Simulation summary

crystal & space group & system & experimental value & functional & remark & result \\
\hline
tetragonal YGaN₂ & P-4m2 & neutral interstitial yttrium, 32-atom simulation cell, with respect to the elemental phases & - & GGA-PBEsol & - & formation energy E_f 0.19 eV \\
alpha-elemental iron & - & (111) slab, 4.0 Å slab & work function = 4.3 eV (single crystal, (111) face) & optB88-vdW & - & E_vac − E_F 3.78 eV \\
Hf3VO8 & C2/m & - & - & GGA-PBEsol & doubtful & D(E) averaged from about 0.4 eV below to about 0.4 eV above E_F 0.278 states/eV per atom; spin polarisation near the Fermi level 99.14 % \\
tantalum(III) nitride (TaN) & - & film with its surfaces parallel to the (11-20) planes, thickness ~9 Å, Nb replacing the outermost Ta atoms & - & GGA-PBEsol & - & D(E) averaged from about 0.2 eV below to about 0.2 eV above E_F 0.504 states/eV per atom \\
tetragonal Fe₇CoNi₆ & P4/mmm & - & - & GGA-PBEsol & - & formation energy from the elements -0.03 eV per atom \\
FeB-type YNi & Pnma & (010) slab, 8.1 Å slab & - & GGA-PBEsol & - & avg. NN distance r_NN 2.541 Å; extent of the slab's atomic coordinates along the surface normal 5.985 Å; shortest interatomic distance 2.342 Å \\
delafossite PdCoO₂ & R-3m & (11-20) slab, 8.4 Å slab & - & GGA-PBEsol & - & D(E) averaged from about 0.2 eV below to about 0.2 eV above E_F 0.478 states/eV per atom \\
In4TeSeS2 & Cm & sheet, 2 layers & - & vdW-DF-cx & doubtful & electron affinity χ 4.25 eV \\
SrAlSi & P-6m2 & Cd substituting for Al, 1 in 8 & - & GGA-PBEsol & - & ΔE_sub 0.13 eV \\
orthorhombic Nb₃CN₂ & Immm & - & - & PET-OMAD-S (machine-learned potential) & - & V/N 10.7 Å^3/atom \\
Te3Se5 & Pm-3m & - & - & LAK & - & calculated band gap 0.00 eV \\
monoclinic Mg₃Al₂Si₃N₈ & Pm & - & - & DFT-LDA & - & formation energy from the elements -1.41 eV per atom \\
trigonal Al₈Se₅S₃ & P3m1 & - & - & PBE0@PBE & - & calculated max. energy gap near E_F 2.607 eV; calculated HOMO-LUMO gap 2.607 eV \\
Ga4PAs2Sb & Pmm2 & - & - & GGA-PBE & doubtful & hole effective mass m_h* harmonically averaged over directions 0.079 mₑ \\
monoclinic Ga₄AlP₄As & Cm & silicon dopant on a gallium site (site 1 of 4), 1 out of 12 & - & r²SCAN & - & a-axis lattice constant 6.706 Å; length of lattice vector b 3.894 Å; cell parameter along the c axis 15.92 Å; avg. dopant–NN distance (4 neighbors) 2.280 Å; relative change in volume per atom -0.707 % \\
hexagonal AuZn & P6₃/mmc & - & - & WC & doubtful: the k-mesh, or the interpolation on it, may be too coarse & D(E) averaged from about 0.4 eV below to about 0.4 eV above E_F 0.274 states/eV per atom \\
tetragonal RuCuAl₄ & P4/mmm & (101) slab, 13.4 Å slab & - & r²SCAN & doubtful: it includes the strain energy of another functional's geometry & E_surf 1.27 J/m^2 \\
rhombohedral PbCSi₆ & R3m & - & - & GGA-PBEsol & - & calculated band gap 0.00 eV \\
orthorhombic Zr₃NbN₄ & Cmmm & sulfur dopant on a nitrogen site (next to 1 Nb and 5 Zr), 1 out of 16 & - & PW91 & - & D(E) averaged from about 0.4 eV below to about 0.4 eV above E_F 0.357 states/eV per atom \\
Sr4Au4AsPBi2 & Imm2 & - & - & GGA-PBEsol & - & crystallographic density D_x 8.720 g cm⁻³; avg. NN distance r_NN 2.858 Å; a-axis lattice constant 4.618 Å; length of lattice vector b 17.06 Å; cell parameter along the c axis 8.035 Å; mean As–neighbor distance (3 nearest neighbors) 2.749 Å \\
orthorhombic TiMnZnPb & Pmm2 & (110) slab, 9.4 Å slab & - & GGA-PBE & doubtful & D(E) averaged from about 0.2 eV below to about 0.2 eV above E_F 0.775 states/eV per atom; spin polarisation near the Fermi level -21.38 %; largest local spin magnetic moment μ_spin 3.081 μB \\
trigonal Hf₂MoSiC₄ & P3m1 & nitrogen dopant on a carbon site (next to 1 Hf and 3 Mo), 1 out of 16 & - & GGA-PBEsol & - & ΔE_sub -1.83 eV \\
monoclinic InGaAl₂O₆ & Cm & germanium dopant on an aluminum site (6-fold site), 1 out of 6 & - & GGA-PBEsol & - & a-axis lattice constant 12.45 Å; length of lattice vector b 3.098 Å; cell parameter along the c axis 5.898 Å; avg. dopant–NN distance (6 neighbors) 2.060 Å; relative change in volume per atom 2.361 % \\
monoclinic Al₅InAs₅P & Cm & - & - & GGA-PBE & - & crystallographic density D_x 3.793 g cm⁻³; avg. NN distance r_NN 2.454 Å; a-axis lattice constant 7.052 Å; length of lattice vector b 12.21 Å; cell parameter along the c axis 7.063 Å; angle β between the conventional lattice vectors a and c 109.4 degrees \\
monoclinic Co₂GeSi & P2₁ & (001) slab, 9.1 Å slab & - & PET-OMat-S (machine-learned potential) & - & E_surf 1.74 J/m^2 \\
orthorhombic tungsten diphosphide (WP₂) & Cmc2₁ & (010) slab, 5.5 Å slab & - & DFT-LDA & - & D(E) averaged from about 0.2 eV below to about 0.2 eV above E_F 0.811 states/eV per atom \\
tetragonal Fe₂CoNi & P4/mmm & gallium dopant on a cobalt site, 25% Ga substitution & - & GGA-PBE & - & D(E) averaged from about 0.4 eV below to about 0.4 eV above E_F 0.886 states/eV per atom; spin polarisation near the Fermi level -35.80 %; total spin moment per cell 26.41 μB; largest local spin magnetic moment μ_spin 2.470 μB \\
orthorhombic GeSiO₄ & Pmn2₁ & (100) slab, 8.4 Å slab & - & HSE06@PBE & - & calculated band gap 2.90 eV \\
monoclinic WMo₂S₃Se₃ & Cm & two-dimensional structure, layer number N = 1 & - & HSE06@PBE & - & calculated band gap 2.22 eV \\
hexagonal WMoS₄ & P-6m2 & chromium dopant on a tungsten site, 1 out of 4 & - & DFT-LDA & doubtful: it includes the strain energy of another functional's geometry & ΔE_sub 0.57 eV \\
orthorhombic FeNi₂ & Pmmm & - & - & MACE-MPA-0 (machine-learned potential) & - & formation energy from the elements -0.05 eV per atom \\
monoclinic GeSiN₂O & Cm & neutral silicon vacancy, 30-atom supercell & - & HSE06@PBE & - & calculated max. energy gap near E_F 1.835 eV; calculated HOMO-LUMO gap 1.789 eV; total spin moment per cell 4 μB; largest local spin magnetic moment μ_spin 0.393 μB \\